Crystal	Symmetry	System	Functional	Remark	Result	expt.
tetragonal CsSnBr2Cl	P4/mmm, #123	-	DFT (PBEsol)	doubtful: the gap is so narrow that the bands may be inverted	mean electron mass 0.06 m_e	-
orthorhombic hafnium molybdenum vanadium oxide (HfMoV2O8)	C222, #21	(1+1) SL	DFT (PBEsol)	-	volume 12.0 Å³/atom	-
orthorhombic CaBrCl	P21212, #18	(2+2) SL	DFT (PBEsol)	-	mean electron mass 0.86 m_e	-
hexagonal niobium molybdenum sulfide (NbMoS4)	P-6m2, #187	-	DFT (r2SCAN)	doubtful	density of states within about 0.4 eV of the Fermi level 0.349 states/eV per atom	-
InGaSeTe	-	sheet, two layers, turned 180°, Se over In	DFT (LDA)	doubtful	ionization energy 4.80 eV	-
SnSeTe	-	nanosheet	DFT (PBE)	-	density of states within about 0.2 eV of the Fermi level 0.409 states/eV per atom	-
monoclinic In2AlGaP2As2	Pm, #6	(3+3) SL	DFT (LDA)	-	mean electron mass 0.06 m_e	-
rhombohedral indium aluminum oxide (InAlO3)	R3c, #161	-	DFT (PBE)	-	lattice constant a 5.199 Å; lattice constant c 13.52 Å; density 5.977 g/cm³; mean distance to the nearest neighbour 1.951 Å; mean distance from Al to its 6 nearest neighbours 1.960 Å	-
vanadium sulfide (VS2)	-	nanosheet, bilayer, 180° twist, S above a hollow site	DFT (LDA)	doubtful	work function 6.30 eV	-
siderite (FeCO3)	R-3c, #167	-	DFT (PBEsol)	-	lattice constant a 4.674 Å; lattice constant c 14.89 Å; density 4.098 g/cm³; mean distance to the nearest neighbour 1.455 Å; mean distance from Fe to its 6 nearest neighbours 2.110 Å	a = 4.689, c = 15.373 Å (siderite, calcite type), density = 3.88 g/cm³ (siderite, 298 K)
orthorhombic iron cobalt boride (FeCoB2)	Pbcm, #57	(2+2) SL	DFT (PBE)	not the ground state	mean distance from Fe to its 7 nearest neighbours 2.126 Å	-
LaYLuAlO6	R3	2 + 2 superlattice	HSE06@PBE	-	theoretical band gap 5.82 eV	-
WSeTe	-	nanosheet, bilayer, 180° twist, Se above a hollow site	LAK	doubtful	ionization energy 3.79 eV	-
monoclinic intermetallic TaTiNb2Re4	P21/m, #11	(2+2) SL	DFT (PBEsol)	-	energy of formation -0.22 eV/atom	-
Fe2MnCoPd2Ni2	Pmmm	1 + 1 superlattice	DFT (PBEsol)	-	density 9.591 g/cm³; mean distance to the nearest neighbour 2.554 Å; lattice constant a 3.609 Å; lattice constant b 3.621 Å; lattice constant c 7.363 Å; mean distance from Co to its 12 nearest neighbours 2.558 Å	-
monoclinic iron nickel platinum boride (Fe2NiPtB4)	Pm, #6	(2+2) SL	DFT (PBE)	-	net moment 0.06 μB/atom	-
trigonal tin phosphide (SnP)	P-3m1, #164	-	DFT (PBE)	-	lattice constant a 4.164 Å; lattice constant c 6.959 Å; density 4.758 g/cm³; mean distance to the nearest neighbour 2.443 Å; mean distance from Sn to its 3 nearest neighbours 2.693 Å	a = 4.392, c = 6.04 Å (hexagonal); SnP (GeP type, tetragonal, I4mm): density = 5.68 g/cm³ (high-pressure phase quenched to ambient, powder X-ray diffraction)
orthorhombic barium lead titanium oxide (BaPbTi2O6)	Pmm2, #25	(1+1) SL	DFT (PBEsol)	-	mean distance from Pb to its 12 nearest neighbours 2.821 Å	-
In2GaAlAs4	P-4m2	-	DFT (PBEsol)	doubtful: the gap is so narrow that the bands may be inverted	hole mass (harmonic mean over directions) 0.051 m_e	-
monoclinic manganese cobalt phosphide (MnCoP4)	P2/m, #10	-	LDA (VWN)	-	net moment 0.00 μB/atom	-
FeI2	-	sheet, two layers, parallel, I over I	rev-vdW-DF2	-	density of states within about 0.2 eV of the Fermi level 1.103 states/eV per atom; spin polarisation near the Fermi level -96.58 %; largest spin moment on one atom 3.360 μB; binding energy of the two layers 0.161 J/m²	-
niobium selenide (NbSe2)	-	nanosheet, bilayer, 180° twist, Se on top of Nb	DFT (r2SCAN)	-	density of states within about 0.2 eV of the Fermi level 0.867 states/eV per atom	-
SrSe2	I4/mmm	-	GLLB-SC	-	theoretical band gap 1.65 eV	-
tetragonal magnesium zinc oxide (MgZnO2)	P-4m2, #115	-	DFT (LDA)	-	volume 11.5 Å³/atom	-